Relaxed structures from a DFT study of a Si dangling bond (backed by three Si, a model of the Pb1 centre) near the interface of SiO2 on Si(001) (model 2)

They can include metastable forms and reference structures, such as a clean host or a free molecule. Learned potentials proposed many of the starting structures, and made any amorphous part.

A reaction's end (H7O85Si167, net moment 1 μB), relaxed in r2SCAN:
259
Lattice="12.1738 0 0 0 12.1738 0 0.0833 -0.0539 29.9199" pbc="T T T"
O 0.257 8.507 0.063
Si 9.165 7.027 0.169
H 1.108 8.715 0.472
Si 7.017 10.767 0.535
Si 4.113 5.321 0.683
O 7.948 7.994 0.667
Si 0.914 0.433 0.824
O 8.738 5.659 0.929
O 4.008 6.906 1.033
H 3.523 1.255 1.134
Si 10.047 3.02 1.071
Si 11.274 7.861 1.085
Si 4.906 1.792 1.226
Si 0.004 4.105 1.198
O 2.037 11.459 1.158
Si 10.897 11.652 1.267
O 2.968 9.147 1.84
Si 7.353 8.873 1.936
Si 6.145 0.077 2.21
Si 8.752 4.632 2.205
Si 1.127 2.364 2.3
Si 4.722 3.797 2.373
Si 12.019 6.08 2.435
Si 3.608 7.733 2.385
Si 9.911 1.17 2.476
H 2.51 5.469 2.525
Si 10.98 9.688 2.516
Si 2.516 10.608 2.467
Si 6.742 4.305 3.508
Si 1.884 6.514 3.543
Si 5.629 8.041 3.522
Si 7.926 0.68 3.637
Si 4.367 11.511 3.624
Si 2.959 3.012 3.698
Si 9.024 9.206 3.654
Si 10.265 5.475 3.823
Si 0.649 10.23 3.846
Si 11.643 1.824 3.87
Si 6.129 6.138 4.895
Si 3.682 1.171 4.981
Si 7.311 2.507 4.978
Si 4.955 9.735 5.029
Si 8.488 11.02 5.032
Si 2.396 4.818 5.11
Si 9.633 7.356 5.056
Si 1.253 8.41 5.138
Si 0.055 12.123 5.136
Si 10.978 3.67 5.158
Si 5.495 1.847 6.347
Si 4.301 5.489 6.326
Si 1.901 0.571 6.425
Si 9.114 3.048 6.422
Si 7.851 6.712 6.414
Si 11.523 7.877 6.413
Si 3.112 9.087 6.396
Si 6.711 10.379 6.424
Si 10.343 11.55 6.407
Si 0.608 4.27 6.514
Si 6.098 0.032 7.747
Si 4.889 3.665 7.727
Si 9.741 1.205 7.764
Si 1.252 2.398 7.787
Si 8.5 4.879 7.771
Si 12.141 6.096 7.83
Si 3.686 7.278 7.757
Si 7.28 8.54 7.777
Si 10.951 9.726 7.769
Si 2.483 10.918 7.77
Si 7.926 0.594 9.118
Si 11.583 1.781 9.128
Si 3.071 3.044 9.124
Si 6.693 4.253 9.136
Si 1.835 6.72 9.128
Si 5.468 7.926 9.144
Si 9.119 9.121 9.122
Si 0.624 10.333 9.114
Si 4.292 11.578 9.121
Si 10.316 5.469 9.163
Si 3.666 1.207 10.498
Si 7.293 2.394 10.477
Si 10.944 3.605 10.47
Si 2.443 4.879 10.465
Si 6.101 6.104 10.485
Si 9.725 7.323 10.499
Si 1.226 8.54 10.513
Si 4.871 9.766 10.498
Si 8.532 10.949 10.49
Si 12.194 12.134 10.515
Si 9.12 2.966 11.824
Si 0.601 4.254 11.795
Si 4.274 5.487 11.824
Si 6.7 10.373 11.846
Si 1.858 0.569 11.879
Si 5.485 1.794 11.873
Si 7.91 6.736 11.861
Si 11.544 7.943 11.861
Si 3.044 9.192 11.872
Si 10.364 11.505 11.877
Si 1.246 2.444 13.145
Si 8.5 4.83 13.101
Si 12.121 6.074 13.136
Si 3.686 7.34 13.147
Si 9.712 1.138 13.217
Si 4.901 3.66 13.181
Si 7.349 8.605 13.227
Si 10.977 9.724 13.331
Si 6.035 12.13 13.269
Si 2.428 10.949 13.356
Si 1.799 6.741 14.384
Si 11.597 1.797 14.458
Si 3.079 3.041 14.505
Si 6.738 4.27 14.534
Si 10.27 5.431 14.473
Si 5.515 7.963 14.518
Si 7.869 0.52 14.604
Si 9.133 9.168 14.714
Si 0.596 10.35 14.773
Si 4.266 11.504 14.755
Si 2.537 4.984 15.697
Si 10.967 3.602 15.784
Si 6.348 6.205 15.822
Si 7.395 2.445 15.857
Si 9.398 7.115 15.88
Si 12.144 0.145 16.026
Si 3.661 1.285 15.966
Si 1.154 8.351 15.977
Si 4.854 9.572 16.122
Si 8.482 10.987 16.166
O 7.863 6.654 16.442
Si 0.605 4.486 16.957
Si 4.216 6.034 17.036
Si 11.482 7.291 17.137
Si 5.56 1.988 17.202
Si 9.345 2.605 17.191
Si 10.095 0.276 17.259
Si 3.204 8.226 17.295
Si 1.789 0.91 17.351
O 12.12 5.857 17.609
Si 6.74 9.959 17.551
O 5.306 3.332 18.084
H 2.159 11.955 18.241
O 6.019 0.848 18.257
Si 1.448 2.997 18.517
O 11.331 8.095 18.534
O 9.127 3.38 18.647
Si 4.257 4.4 18.703
O 2.989 8.536 18.899
O 2.88 3.602 19.041
Si 6.011 11.608 19.028
O 9.879 10.163 19.192
O 8.826 7.836 19.418
Si 7.274 8.388 19.353
Si 10.472 11.653 19.417
O 6.24 7.123 19.493
Si 10.23 8.642 19.559
O 4.516 11.379 19.625
O 0.46 2.916 19.8
O 12.044 11.669 19.867
O 4.864 4.935 20.103
Si 8.888 3.216 20.246
O 7.05 11.699 20.274
O 7.876 1.985 20.499
Si 2.926 8.336 20.508
H 7.061 9.198 20.574
O 9.633 0.076 20.671
Si 5.365 6.367 20.653
O 2.309 0.029 20.808
O 1.427 7.92 20.948
Si 8.102 0.478 21.036
O 10.296 2.893 20.967
O 8.224 4.508 20.969
O 4.056 7.269 20.995
O 10.954 8.651 20.993
Si 3.641 11.279 20.977
Si 11.879 2.744 21.21
O 3.235 9.742 21.223
Si 0.734 12.093 21.186
Si 12.184 7.901 21.734
O 0.141 1.297 21.782
O 11.717 6.358 21.804
O 6.298 6.01 21.936
O 4.54 11.739 22.23
O 0.121 3.837 22.306
Si 7.324 4.797 22.301
O 0.637 10.96 22.307
H 7.914 0.368 22.484
O 6.565 3.425 22.742
Si 12.009 5.277 22.957
O 0.1 8.616 23.195
O 8.237 5.234 23.572
Si 12.197 10.194 23.573
O 1.151 5.776 23.725
Si 4.567 0.024 23.774
O 4.932 1.591 23.758
O 10.682 10.731 23.788
O 10.806 5.298 24.018
Si 6.093 2.649 24.088
O 3.109 11.909 24.417
Si 9.409 4.802 24.609
O 5.674 11.414 24.636
O 9.523 3.188 24.731
O 7.311 1.848 24.81
O 8.167 10.661 24.759
O 0.93 10.496 24.887
O 3.232 5.207 25.027
O 5.596 6.364 24.965
O 6.287 8.893 24.968
Si 9.692 11.106 25.014
O 5.494 3.753 25.092
O 9.649 0.55 25.203
Si 1.65 5.42 25.207
Si 8.81 1.919 25.428
Si 6.695 10.407 25.353
Si 4.74 5.102 25.51
Si 2.358 10.976 25.497
O 0.955 4.009 25.657
Si 6.018 7.613 25.898
O 3.275 9.701 25.891
O 9.178 5.485 26.061
O 1.303 6.66 26.184
O 10.246 10.211 26.233
O 2.922 2.43 26.454
O 7.351 7.267 26.746
O 0.448 1.565 26.82
Si 1.403 2.9 26.758
O 4.816 7.904 26.941
O 2.137 11.759 26.891
O 8.733 2.218 27.014
O 6.643 10.557 26.985
H 3.642 2.588 27.073
O 4.74 5.164 27.127
Si 8.274 6.053 27.276
Si 3.686 8.991 27.297
O 11.959 8.493 27.37
Si 11.104 9.871 27.55
Si 1.034 7.445 27.588
Si 0.88 0.23 27.67
O 7.319 4.836 27.788
O 11.988 11.204 27.834
O 2.379 8.299 27.957
O 5.455 2.92 28.071
O 1.283 3.629 28.18
Si 5.781 4.515 28.162
O 5.456 0.297 28.283
O 4.385 10.05 28.325
Si 5.796 10.872 28.36
O 9.298 0.149 28.488
Si 8.862 1.709 28.526
O 9.182 6.637 28.491
O 0.816 6.22 28.654
O 9.996 9.777 28.761
Si 5.851 1.677 29.045
O 1.244 0.739 29.169
O 7.449 1.778 29.301
Si 1.307 4.791 29.282
O 9.855 2.654 29.383
O 5.493 5.114 29.624
Si 9.391 11.09 29.577
O 2.862 4.875 29.773

A reaction's end (H7O85Si167, net moment 1 μB), relaxed in HSE06:
259
Lattice="12.1738 0 0 0 12.1738 0 0.0833 -0.0539 29.9199" pbc="T T T"
O 0.91 9.356 0.01
Si 8.974 6.885 0.258
Si 7.032 10.742 0.547
H 1.581 8.99 0.598
Si 4.094 5.269 0.69
O 7.769 7.891 0.685
Si 0.957 0.417 0.86
O 8.486 5.501 0.94
Si 10.049 2.998 1.119
O 3.875 6.818 1.103
H 3.534 1.25 1.171
Si 4.924 1.761 1.25
Si 12.176 4.1 1.243
Si 11.035 7.654 1.159
O 2.135 11.531 1.268
Si 10.938 11.627 1.271
O 2.978 9.116 1.926
Si 7.305 8.837 1.958
Si 6.158 0.046 2.229
Si 1.125 2.351 2.31
Si 8.71 4.563 2.264
Si 4.741 3.766 2.383
Si 11.013 9.619 2.429
Si 9.93 1.126 2.495
Si 12.033 6.048 2.502
Si 3.546 7.659 2.463
Si 2.541 10.594 2.541
Si 5.594 8.011 3.542
Si 6.729 4.256 3.571
Si 9.053 9.17 3.607
Si 7.938 0.649 3.651
Si 2.958 3.003 3.685
Si 1.785 6.675 3.723
Si 4.393 11.493 3.669
Si 10.251 5.444 3.844
Si 0.625 10.205 3.836
Si 11.645 1.809 3.886
Si 6.13 6.122 4.916
Si 3.679 1.166 4.992
Si 7.303 2.458 5.011
Si 8.497 10.972 5.017
Si 2.387 4.831 5.059
Si 9.638 7.346 5.051
Si 4.952 9.707 5.062
Si 0.039 12.095 5.131
Si 10.957 3.64 5.175
Si 1.217 8.425 5.187
Si 4.286 5.474 6.317
Si 1.889 0.552 6.418
Si 5.485 1.821 6.369
Si 9.104 3.017 6.444
Si 7.859 6.7 6.416
Si 11.495 7.878 6.444
Si 3.099 9.088 6.42
Si 6.723 10.351 6.428
Si 10.331 11.528 6.407
Si 0.609 4.262 6.489
Si 4.881 3.655 7.724
Si 6.097 0.003 7.75
Si 9.735 1.178 7.77
Si 1.247 2.389 7.769
Si 8.499 4.866 7.77
Si 12.14 6.08 7.823
Si 3.678 7.263 7.754
Si 7.285 8.521 7.784
Si 10.936 9.721 7.786
Si 2.48 10.916 7.781
Si 7.92 0.575 9.119
Si 11.584 1.768 9.117
Si 3.064 3.029 9.114
Si 6.687 4.245 9.129
Si 1.83 6.707 9.124
Si 5.463 7.91 9.137
Si 9.112 9.112 9.134
Si 0.619 10.326 9.117
Si 4.291 11.564 9.124
Si 10.318 5.453 9.157
Si 3.667 1.198 10.49
Si 7.288 2.383 10.464
Si 10.943 3.589 10.459
Si 2.441 4.866 10.454
Si 6.099 6.093 10.477
Si 9.728 7.308 10.493
Si 1.224 8.528 10.505
Si 4.868 9.75 10.49
Si 8.526 10.938 10.494
Si 12.194 12.127 10.509
Si 9.118 2.951 11.807
Si 0.6 4.242 11.78
Si 4.272 5.476 11.81
Si 7.91 6.724 11.849
Si 6.693 10.363 11.838
Si 1.858 0.559 11.869
Si 5.484 1.785 11.862
Si 11.546 7.932 11.852
Si 3.042 9.181 11.862
Si 10.364 11.496 11.867
Si 1.247 2.435 13.127
Si 8.502 4.815 13.08
Si 12.123 6.061 13.12
Si 3.688 7.33 13.131
Si 9.71 1.128 13.202
Si 4.904 3.652 13.165
Si 7.35 8.597 13.209
Si 10.982 9.717 13.317
Si 2.43 10.939 13.341
Si 6.031 12.12 13.257
Si 11.597 1.788 14.436
Si 10.272 5.414 14.449
Si 1.801 6.733 14.362
Si 3.08 3.033 14.48
Si 6.743 4.257 14.513
Si 5.517 7.956 14.497
Si 7.871 0.509 14.585
Si 9.133 9.162 14.69
Si 4.264 11.495 14.741
Si 0.601 10.342 14.757
Si 2.544 4.977 15.667
Si 7.399 2.433 15.836
Si 10.97 3.59 15.764
Si 6.358 6.198 15.789
Si 9.401 7.105 15.843
Si 3.661 1.282 15.943
Si 12.152 0.144 16.001
Si 1.159 8.34 15.955
Si 4.859 9.562 16.103
Si 8.486 10.979 16.142
O 7.871 6.648 16.407
Si 0.612 4.481 16.925
Si 4.228 6.03 16.994
Si 11.482 7.28 17.101
Si 10.101 0.27 17.223
Si 5.559 1.986 17.176
Si 9.347 2.594 17.169
Si 1.79 0.923 17.328
Si 3.21 8.21 17.267
Si 6.745 9.963 17.529
O 12.115 5.846 17.563
O 5.317 3.34 18.043
O 6.003 0.85 18.237
H 2.16 11.973 18.222
Si 1.465 3.015 18.494
O 11.327 8.067 18.504
O 9.122 3.354 18.631
Si 4.277 4.408 18.668
O 2.993 8.491 18.875
O 2.9 3.615 19.001
Si 6.015 11.613 19.006
O 9.933 10.161 19.152
Si 7.283 8.406 19.34
O 8.834 7.86 19.412
Si 10.493 11.658 19.381
O 6.257 7.14 19.488
Si 10.25 8.639 19.534
O 4.53 11.369 19.613
O 0.499 2.96 19.793
O 12.06 11.708 19.838
O 4.885 4.944 20.064
Si 8.91 3.207 20.233
O 7.059 11.708 20.243
O 7.901 1.984 20.514
Si 2.938 8.311 20.484
O 9.642 0.065 20.631
Si 5.388 6.366 20.635
H 7.067 9.226 20.553
O 2.327 0.02 20.786
O 10.329 2.887 20.927
O 1.446 7.891 20.939
Si 8.12 0.466 21.015
O 8.262 4.499 20.972
O 4.077 7.261 20.984
O 10.982 8.645 20.961
Si 3.648 11.262 20.957
Si 11.909 2.767 21.19
O 3.235 9.727 21.183
Si 0.751 12.114 21.158
Si 12.202 7.902 21.719
O 0.184 1.325 21.756
O 11.718 6.37 21.823
O 6.323 5.996 21.912
O 4.536 11.701 22.222
O 0.116 3.854 22.302
Si 7.357 4.797 22.296
O 0.631 10.986 22.277
H 7.941 0.327 22.461
O 6.602 3.432 22.753
Si 12.007 5.285 22.967
O 0.12 8.639 23.167
Si 12.222 10.213 23.549
O 8.26 5.238 23.573
O 4.996 1.567 23.712
O 1.143 5.78 23.746
Si 4.603 0.011 23.753
O 10.714 10.747 23.798
O 10.814 5.303 24.037
Si 6.114 2.651 24.085
O 3.151 11.962 24.427
Si 9.419 4.799 24.622
O 5.708 11.383 24.599
O 9.54 3.188 24.737
O 7.325 1.878 24.847
O 0.984 10.504 24.842
O 8.206 10.655 24.771
O 5.626 6.338 24.95
O 6.356 8.871 24.941
O 3.226 5.26 25.036
Si 9.725 11.109 25.024
O 5.442 3.734 25.062
O 9.659 0.552 25.213
Si 1.639 5.395 25.218
Si 6.727 10.392 25.337
Si 8.833 1.926 25.447
Si 4.736 5.102 25.495
Si 2.391 11.004 25.472
O 1.001 3.948 25.616
O 3.341 9.747 25.843
Si 6.067 7.593 25.863
O 9.184 5.456 26.086
O 1.223 6.571 26.249
O 10.297 10.211 26.233
O 2.899 2.432 26.665
O 7.377 7.237 26.734
Si 1.375 2.927 26.821
O 0.444 1.578 26.889
O 4.861 7.909 26.886
O 2.128 11.751 26.877
O 8.787 2.222 27.031
O 6.648 10.549 26.966
O 4.726 5.152 27.11
H 3.626 2.689 27.239
Si 3.745 9.002 27.226
Si 8.259 6.008 27.293
O 11.988 8.507 27.46
Si 1.059 7.448 27.604
Si 11.113 9.882 27.576
Si 0.902 0.232 27.694
O 7.279 4.798 27.762
O 2.428 8.301 27.832
O 12.004 11.21 27.857
O 5.396 2.916 28.113
O 1.119 3.776 28.156
Si 5.747 4.506 28.162
O 5.479 0.284 28.291
O 4.411 10.034 28.299
Si 5.823 10.861 28.354
O 9.287 0.162 28.529
Si 8.87 1.724 28.549
O 9.102 6.554 28.565
O 0.905 6.355 28.808
O 9.991 9.796 28.761
Si 5.845 1.666 29.057
O 1.307 0.686 29.197
O 7.438 1.813 29.282
Si 1.28 4.844 29.336
H 1.528 9.782 29.293
O 9.85 2.655 29.43
O 5.454 5.141 29.608
Si 9.403 11.096 29.601
O 2.844 4.767 29.807

A reaction's end (H7O85Si167, net moment 1 μB), relaxed in HSE06:
259
Lattice="12.1738 0 0 0 12.1738 0 0.0833 -0.0539 29.9199" pbc="T T T"
O 0.25 8.421 0.096
Si 9.156 6.979 0.202
H 11.945 10.966 0.25
H 1.091 8.654 0.503
Si 6.969 10.717 0.542
Si 4.121 5.285 0.692
O 7.946 7.935 0.728
Si 0.978 0.474 0.874
O 8.755 5.596 0.939
Si 10.084 2.994 1.082
O 3.932 6.838 1.102
Si 11.272 7.801 1.126
H 3.536 1.252 1.198
Si 0.03 4.095 1.22
O 2.061 11.472 1.214
Si 10.896 11.496 1.248
Si 4.928 1.768 1.26
O 2.93 9.099 1.903
Si 7.332 8.839 1.966
Si 6.162 0.047 2.229
Si 8.791 4.598 2.238
Si 1.183 2.388 2.325
Si 4.769 3.782 2.383
Si 9.976 1.132 2.455
Si 12.08 6.057 2.478
Si 3.554 7.672 2.451
Si 2.519 10.581 2.505
Si 10.97 9.613 2.577
Si 6.776 4.293 3.53
Si 5.602 8.02 3.534
Si 7.966 0.657 3.627
Si 4.378 11.498 3.642
Si 3.004 3.036 3.71
Si 1.815 6.672 3.726
Si 9.002 9.179 3.688
Si 10.3 5.459 3.84
Si 11.683 1.807 3.865
Si 0.641 10.233 3.872
Si 6.144 6.13 4.906
Si 3.697 1.173 4.988
Si 7.333 2.482 4.978
Si 4.96 9.724 5.048
Si 8.5 11.012 5.047
Si 2.418 4.849 5.082
Si 9.642 7.337 5.074
Si 10.994 3.644 5.158
Si 1.239 8.428 5.188
Si 0.063 12.119 5.153
Si 5.512 1.838 6.35
Si 4.315 5.488 6.328
Si 1.914 0.574 6.43
Si 9.128 3.033 6.424
Si 7.861 6.697 6.426
Si 11.513 7.887 6.444
Si 3.119 9.095 6.42
Si 6.719 10.374 6.432
Si 10.35 11.547 6.42
Si 0.632 4.267 6.493
Si 4.9 3.66 7.722
Si 6.107 0.026 7.752
Si 9.75 1.2 7.77
Si 1.267 2.402 7.782
Si 8.511 4.865 7.772
Si 12.153 6.086 7.822
Si 3.699 7.275 7.76
Si 7.293 8.534 7.779
Si 10.95 9.73 7.788
Si 2.496 10.925 7.781
Si 7.934 0.589 9.118
Si 11.598 1.781 9.121
Si 3.084 3.041 9.12
Si 6.701 4.245 9.133
Si 1.845 6.715 9.122
Si 5.48 7.923 9.142
Si 9.122 9.121 9.131
Si 0.634 10.335 9.117
Si 4.302 11.579 9.126
Si 10.329 5.46 9.157
Si 3.676 1.207 10.496
Si 7.299 2.388 10.472
Si 10.954 3.599 10.463
Si 2.454 4.876 10.456
Si 6.113 6.1 10.476
Si 9.736 7.316 10.491
Si 1.235 8.536 10.505
Si 4.881 9.763 10.491
Si 8.538 10.947 10.491
Si 0.031 12.135 10.509
Si 9.129 2.958 11.811
Si 0.611 4.251 11.781
Si 4.285 5.485 11.812
Si 11.554 7.94 11.85
Si 6.705 10.372 11.838
Si 1.867 0.567 11.871
Si 5.494 1.79 11.867
Si 7.921 6.73 11.851
Si 3.053 9.189 11.861
Si 10.374 11.503 11.867
Si 1.254 2.442 13.129
Si 8.509 4.82 13.083
Si 12.13 6.069 13.12
Si 3.698 7.338 13.131
Si 9.719 1.132 13.204
Si 4.912 3.659 13.166
Si 7.358 8.604 13.21
Si 10.988 9.722 13.317
Si 2.437 10.945 13.341
Si 6.039 12.125 13.26
Si 11.604 1.793 14.438
Si 1.809 6.74 14.361
Si 3.088 3.038 14.482
Si 6.75 4.261 14.516
Si 10.28 5.42 14.45
Si 5.525 7.963 14.499
Si 7.878 0.512 14.587
Si 9.139 9.167 14.691
Si 4.271 11.498 14.743
Si 0.607 10.347 14.757
Si 2.549 4.983 15.667
Si 7.402 2.433 15.837
Si 10.974 3.594 15.764
Si 6.364 6.203 15.791
Si 9.407 7.11 15.844
Si 3.665 1.285 15.943
Si 12.156 0.146 16.003
Si 1.164 8.345 15.955
Si 4.862 9.566 16.106
Si 8.488 10.981 16.145
O 7.877 6.652 16.407
Si 0.616 4.485 16.924
Si 4.232 6.034 16.995
Si 11.487 7.285 17.101
Si 10.105 0.271 17.225
Si 5.561 1.985 17.178
Si 9.35 2.596 17.167
Si 1.794 0.925 17.328
Si 3.211 8.213 17.271
Si 6.744 9.965 17.535
O 12.121 5.851 17.563
O 5.318 3.341 18.04
O 5.997 0.848 18.242
H 2.165 11.977 18.224
Si 1.465 3.015 18.493
O 11.329 8.072 18.502
O 9.118 3.359 18.624
Si 4.276 4.407 18.666
O 2.988 8.491 18.879
O 2.9 3.615 18.999
Si 6.009 11.612 19.014
O 9.923 10.156 19.152
Si 7.284 8.402 19.343
O 8.833 7.85 19.405
Si 10.489 11.651 19.382
O 6.252 7.141 19.495
Si 10.247 8.634 19.532
O 4.526 11.371 19.627
O 0.495 2.956 19.787
O 12.056 11.693 19.838
O 4.883 4.941 20.063
Si 8.902 3.204 20.226
O 7.055 11.702 20.25
O 7.896 1.976 20.499
Si 2.931 8.309 20.488
O 9.639 0.06 20.63
Si 5.381 6.363 20.638
H 7.078 9.223 20.557
O 2.316 0.009 20.796
O 10.321 2.885 20.918
O 1.438 7.891 20.942
Si 8.118 0.464 21.015
O 8.244 4.489 20.967
O 4.067 7.254 20.985
O 10.974 8.636 20.961
Si 3.642 11.258 20.969
Si 11.9 2.76 21.183
O 3.234 9.721 21.19
Si 0.739 12.103 21.163
O 0.171 1.318 21.748
Si 12.194 7.897 21.723
O 11.714 6.363 21.825
O 6.311 5.987 21.916
O 4.522 11.702 22.238
O 0.105 3.844 22.298
Si 7.336 4.778 22.292
O 0.606 10.982 22.288
H 7.941 0.336 22.462
O 6.573 3.412 22.737
Si 11.998 5.273 22.966
O 0.106 8.633 23.17
O 8.24 5.21 23.568
Si 12.187 10.207 23.554
O 4.955 1.564 23.738
O 1.141 5.753 23.74
Si 4.567 0.004 23.774
O 10.67 10.725 23.784
O 10.798 5.287 24.028
Si 6.093 2.641 24.079
O 3.116 11.916 24.435
Si 9.402 4.796 24.623
O 5.666 11.387 24.635
O 7.309 1.863 24.826
O 9.522 3.187 24.774
O 8.153 10.652 24.765
O 0.926 10.513 24.859
O 5.584 6.353 24.97
O 6.293 8.873 24.985
Si 9.68 11.092 25.01
O 5.459 3.742 25.061
O 3.213 5.215 25.056
O 9.633 0.536 25.198
Si 1.631 5.415 25.226
Si 8.808 1.908 25.447
Si 6.686 10.39 25.362
Si 4.727 5.091 25.507
Si 2.344 10.981 25.494
O 0.946 4.006 25.69
Si 6.002 7.596 25.91
O 3.243 9.696 25.888
O 9.159 5.495 26.066
O 1.265 6.66 26.186
O 10.228 10.181 26.217
O 2.906 2.421 26.462
Si 1.394 2.889 26.779
O 7.318 7.243 26.777
O 0.436 1.56 26.852
O 4.788 7.898 26.932
O 2.113 11.753 26.892
O 8.742 2.171 27.037
O 6.62 10.55 26.992
H 3.624 2.557 27.085
O 4.751 5.142 27.122
Si 8.259 6.04 27.294
Si 3.66 8.984 27.288
O 11.941 8.484 27.397
Si 11.073 9.858 27.545
Si 1.016 7.434 27.596
Si 0.86 0.213 27.68
O 7.317 4.811 27.798
O 11.954 11.199 27.789
O 2.361 8.29 27.951
O 5.437 2.909 28.109
O 1.289 3.602 28.209
Si 5.779 4.5 28.169
O 5.454 0.285 28.309
O 4.36 10.043 28.313
Si 5.771 10.856 28.365
O 9.158 6.617 28.519
O 9.281 0.131 28.559
Si 8.862 1.69 28.557
O 0.84 6.192 28.649
O 9.956 9.76 28.741
Si 5.849 1.662 29.069
O 1.218 0.69 29.193
O 7.443 1.783 29.316
Si 1.316 4.772 29.296
O 9.857 2.643 29.401
O 5.484 5.129 29.618
Si 9.32 11.03 29.6
O 2.86 4.82 29.819
